First-principles data

MgHgGe2P4 (I-4) by GGA-PBEsol → elastic constant C13 57.40 GPa, elastic constant C33 93.68 GPa, elastic constant C44 45.60 GPa, Poisson's ratio (Hill average) 0.296, longitudinal speed of sound in a polycrystal 5.016 km/s, transverse speed of sound in a polycrystal 2.701 km/s
tetragonal strontium thioaluminate (SrAl2S4) (I422, #97) by r²SCAN → elastic constant C13 19.84 GPa, elastic constant C33 130.2 GPa, elastic constant C44 26.32 GPa, Poisson's ratio (Hill average) 0.237, longitudinal speed of sound in a polycrystal 5.231 km/s, transverse speed of sound in a polycrystal 3.069 km/s
tetragonal FeIr4Zn2Sn (P4/mmm, #123) by DFT-LDA → elastic constant C13 217.2 GPa, elastic constant C33 340.8 GPa, elastic constant C44 130.0 GPa, largest spin moment on one atom 3.121 μB, magnetocrystalline anisotropy (positive for an easy axis) -0.739 meV/atom, magnetocrystalline anisotropy per volume (positive for an easy axis) -8.561 MJ/m³
tetragonal BaIn2O4 (I4/mmm, #139) by rev-vdW-DF2 → elastic constant C13 78.62 GPa, elastic constant C33 251.4 GPa, elastic constant C44 39.22 GPa, Poisson's ratio (Hill average) 0.307, longitudinal speed of sound in a polycrystal 4.986 km/s, transverse speed of sound in a polycrystal 2.629 km/s
CsRbBr2Cl4 (R-3m) by GGA-PBEsol → elastic constant C13 4.31 GPa, elastic constant C33 34.78 GPa, elastic constant C44 5.05 GPa, Poisson's ratio (Hill average) 0.292, longitudinal speed of sound in a polycrystal 2.447 km/s, transverse speed of sound in a polycrystal 1.326 km/s
rhombohedral Al3PO7 (R3m, #160) by r²SCAN → elastic constant C13 124.0 GPa, elastic constant C33 350.2 GPa, elastic constant C44 95.20 GPa, Poisson's ratio (Hill average) 0.281, longitudinal speed of sound in a polycrystal 9.779 km/s, transverse speed of sound in a polycrystal 5.394 km/s
tetragonal K2TiWN4 (I-4, #82) by r²SCAN → elastic constant C13 44.68 GPa, elastic constant C33 81.13 GPa, elastic constant C44 23.44 GPa, Poisson's ratio (Hill average) 0.302, longitudinal speed of sound in a polycrystal 4.758 km/s, transverse speed of sound in a polycrystal 2.532 km/s
tetragonal Sr2NiO3Cl (P4/nmm, #129) by GGA-PBEsol → elastic constant C13 39.34 GPa, elastic constant C33 56.55 GPa, elastic constant C44 40.66 GPa, largest spin moment on one atom 0.625 μB, Poisson's ratio (Hill average) 0.230, longitudinal speed of sound in a polycrystal 4.889 km/s
hexagonal LaSH (P-6m2, #187) by WC → elastic constant C13 37.56 GPa, elastic constant C33 169.3 GPa, elastic constant C44 47.63 GPa, Poisson's ratio (Hill average) 0.241, longitudinal speed of sound in a polycrystal 5.453 km/s, transverse speed of sound in a polycrystal 3.183 km/s
tetragonal Rb2CdSnTe4 (I-42m, #121) by r²SCAN → elastic constant C13 7.92 GPa, elastic constant C33 47.76 GPa, elastic constant C44 8.89 GPa, Poisson's ratio (Hill average) 0.253, longitudinal speed of sound in a polycrystal 2.474 km/s, transverse speed of sound in a polycrystal 1.423 km/s
trigonal MnHfSb2 (P-3m1, #164) by HSE12 → elastic constant C13 45.99 GPa, elastic constant C33 105.4 GPa, elastic constant C44 57.80 GPa, largest spin moment on one atom 4.568 μB, Poisson's ratio (Hill average) 0.254, longitudinal speed of sound in a polycrystal 3.788 km/s
tetragonal KMg4PAs2 (P4/mmm, #123) by GGA-PBEsol → elastic constant C13 8.31 GPa, elastic constant C33 42.72 GPa, elastic constant C44 2.33 GPa, Poisson's ratio (Hill average) 0.314
tetragonal AgAlSiO4 (I-4, #82) by DFT-LDA → elastic constant C13 82.45 GPa, elastic constant C33 121.9 GPa, elastic constant C44 30.57 GPa, Poisson's ratio (Hill average) 0.362, longitudinal speed of sound in a polycrystal 5.607 km/s, transverse speed of sound in a polycrystal 2.611 km/s
Lu2SnSe (R-3m) by HSE → elastic constant C13 42.71 GPa, elastic constant C33 104.1 GPa, elastic constant C44 52.36 GPa, Poisson's ratio (Hill average) 0.261, longitudinal speed of sound in a polycrystal 3.422 km/s, transverse speed of sound in a polycrystal 1.945 km/s
LiGa3As2Se2 (P-4m2) by r²SCAN → elastic constant C13 34.71 GPa, elastic constant C33 72.64 GPa, elastic constant C44 29.37 GPa, Poisson's ratio (Hill average) 0.264, longitudinal speed of sound in a polycrystal 4.402 km/s, transverse speed of sound in a polycrystal 2.492 km/s
rhombohedral zinc selenide (ZnSe) (R3m, #160) by r²SCAN → elastic constant C13 36.98 GPa, elastic constant C33 124.7 GPa, elastic constant C44 25.15 GPa, Poisson's ratio (Hill average) 0.302, longitudinal speed of sound in a polycrystal 4.457 km/s, transverse speed of sound in a polycrystal 2.374 km/s; vs observed: ZnSe (F-43m): Poisson's ratio 0.28 (polycrystal, CVD), longitudinal speed of sound 4.58 km/s, transverse speed of sound 2.46 km/s